DFT results

LaHBr2 in P63/mmc, freestanding sheet, number of layers: 2 / r2SCAN+D3(BJ) / ionisation energy: 7.44 eV